First-principles data

- hydroxylated low-cristobalite SiO2(101) with 4.9 non-geminal silanols per nm², etch step (*O)3Si(OH) + HF(g) + HF(g) → (*O)3SiF + HF(g) + H2O(g) (HF replacing OH, with a second HF as the proton's relay), surface unit cell of 1.63 nm²: r²SCAN+rVV10 (remark: not checked against measurements) co-adsorption energy of both molecules before reaction (negative if bound) -1.17 eV, reaction energy (from the separated reactants to the separated products) -0.34 eV, reaction energy (from the separated reactants to the adsorbed products, before desorption) -1.76 eV, desorption energy of both gaseous products 1.42 eV